| compound | space group | case | method | remark | result |
|---|---|---|---|---|---|
| VN | P-6m2 | Ru impurity, rich limits set by the pure elements or spontaneous vacancies, ignoring other compounds | PBEsol on r2SCAN geometries | not checked against measurements; this route is in doubt | equilibrium activation energy for diffusion by the interstitial mechanism, relative to its most stable site (V-rich limit) 9.91 eV; equilibrium activation energy for diffusion by the interstitial mechanism, relative to its most stable site (N-rich limit) 12.67 eV |
| TaSi2 | P6222 | Ag impurity, rich limits set by the pure elements or spontaneous vacancies, ignoring other compounds | optB86b-vdW on r2SCAN geometries | not checked against measurements | equilibrium activation energy for diffusion by the interstitial mechanism, relative to its most stable site (Ta-rich limit) 4.97 eV; equilibrium activation energy for diffusion by the interstitial mechanism, relative to its most stable site (Si-rich limit) 4.29 eV |
| MoSi2 | I4/mmm | dissolved Na, rich limits set by the pure elements or spontaneous vacancies, ignoring other compounds | RPBE on r2SCAN geometries | not checked against measurements; may not be converged with the cell's size; this route is in doubt | equilibrium activation energy for diffusion by the interstitial mechanism, relative to its most stable site (Mo-rich limit) 6.63 eV; equilibrium activation energy for diffusion by the interstitial mechanism, relative to its most stable site (Si-rich limit) 5.98 eV |
| TaC | Fm-3m | Pt impurity, rich limits set by the pure elements or spontaneous vacancies, ignoring other compounds | PBEsol on r2SCAN geometries | not checked against measurements | equilibrium activation energy for diffusion by the interstitial mechanism, relative to its most stable site (Ta-rich limit) 7.92 eV; equilibrium activation energy for diffusion by the interstitial mechanism, relative to its most stable site (C-rich limit) 7.63 eV |
| Ta2N | P-31m | dissolved Mo, rich limits set by the pure elements or spontaneous vacancies, ignoring other compounds | optB86b-vdW on r2SCAN geometries | not checked against measurements; a lower, disordered structure isn't counted; this route is in doubt | equilibrium activation energy for diffusion by the interstitial mechanism, relative to its most stable site (Ta-rich limit) 7.90 eV; equilibrium activation energy for diffusion by the interstitial mechanism, relative to its most stable site (N-rich limit) 9.44 eV |
| Nb2N | P-31m | Co impurity, rich limits set by the pure elements or spontaneous vacancies, ignoring other compounds | PBEsol on r2SCAN geometries | not checked against measurements; this route is in doubt | equilibrium activation energy for diffusion by the interstitial mechanism, relative to its most stable site (Nb-rich limit) 2.18 eV; equilibrium activation energy for diffusion by the interstitial mechanism, relative to its most stable site (N-rich limit) 3.79 eV |
| WC | P-6m2 | dissolved Co, rich limits set by the pure elements or spontaneous vacancies, ignoring other compounds | DFT-r2SCAN | not checked against measurements | equilibrium activation energy for diffusion by the interstitial mechanism, relative to its most stable site (W-rich limit) 6.11 eV; equilibrium activation energy for diffusion by the interstitial mechanism, relative to its most stable site (C-rich limit) 6.58 eV |
| Mo2N | I41/amd | Co impurity, rich limits set by the pure elements or spontaneous vacancies, ignoring other compounds | PBEsol on r2SCAN geometries | not checked against measurements; the host's order may not be its lowest; the perfect host can distort, which makes this less sure; a lower, rearranged form of the interstitial may be missing; this route is in doubt | equilibrium activation energy for diffusion by the interstitial mechanism, relative to its most stable site (Mo-rich limit) 3.97 eV; equilibrium activation energy for diffusion by the interstitial mechanism, relative to its most stable site (N-rich limit) 4.27 eV |
| MoC | P-6m2 | dissolved Co, rich limits set by the pure elements or spontaneous vacancies, ignoring other compounds | RPBE on r2SCAN geometries | not checked against measurements | equilibrium activation energy for diffusion by the interstitial mechanism, relative to its most stable site (Mo-rich limit) 4.75 eV; equilibrium activation energy for diffusion by the interstitial mechanism, relative to its most stable site (C-rich limit) 5.11 eV |
| Mo2C | Pbcn | W impurity, rich limits set by the pure elements or spontaneous vacancies, ignoring other compounds | PBEsol on r2SCAN geometries | not checked against measurements; this route is in doubt | equilibrium activation energy for diffusion by the interstitial mechanism, relative to its most stable site (Mo-rich limit) 7.01 eV; equilibrium activation energy for diffusion by the interstitial mechanism, relative to its most stable site (C-rich limit) 7.31 eV |
| WN | Pm-3m | Ru impurity, rich limits set by the pure elements or spontaneous vacancies, ignoring other compounds | RPBE on r2SCAN geometries | not checked against measurements; this route is in doubt | equilibrium activation energy for diffusion by the interstitial mechanism, relative to its most stable site (W-rich limit) 5.34 eV; equilibrium activation energy for diffusion by the interstitial mechanism, relative to its most stable site (N-rich limit) 5.81 eV |
| Ta2C | P-3m1 | Al impurity, rich limits set by the pure elements or spontaneous vacancies, ignoring other compounds | PBEsol on r2SCAN geometries | not checked against measurements | equilibrium activation energy for diffusion by the interstitial mechanism, relative to its most stable site (Ta-rich limit) 6.95 eV; equilibrium activation energy for diffusion by the interstitial mechanism, relative to its most stable site (C-rich limit) 7.95 eV |
| TiN | Fm-3m | W impurity, rich limits set by the pure elements or spontaneous vacancies, ignoring other compounds | PBEsol on r2SCAN geometries | not checked against measurements | equilibrium activation energy for diffusion by the interstitial mechanism, relative to its most stable site (Ti-rich limit) 10.59 eV; equilibrium activation energy for diffusion by the interstitial mechanism, relative to its most stable site (N-rich limit) 13.13 eV |
| TiSi2 | Fddd | Pt impurity, rich limits set by the pure elements or spontaneous vacancies, ignoring other compounds | RPBE on r2SCAN geometries | not checked against measurements | equilibrium activation energy for diffusion by the interstitial mechanism, relative to its most stable site (Ti-rich limit) 2.77 eV; equilibrium activation energy for diffusion by the interstitial mechanism, relative to its most stable site (Si-rich limit) 2.98 eV |
| TiB2 | P6/mmm | Ni impurity, rich limits set by the pure elements or spontaneous vacancies, ignoring other compounds | DFT-r2SCAN | not checked against measurements; may not be converged with the cell's size; this route is in doubt | equilibrium activation energy for diffusion by the interstitial mechanism, relative to its most stable site (Ti-rich limit) 6.11 eV; equilibrium activation energy for diffusion by the interstitial mechanism, relative to its most stable site (B-rich limit) 6.01 eV |
| CoSi2 | Fm-3m | Ag impurity, rich limits set by the pure elements or spontaneous vacancies, ignoring other compounds | PBEsol on r2SCAN geometries | not checked against measurements; this route is in doubt | equilibrium activation energy for diffusion by the interstitial mechanism, relative to its most stable site (Co-rich limit) 3.17 eV; equilibrium activation energy for diffusion by the interstitial mechanism, relative to its most stable site (Si-rich limit) 3.85 eV |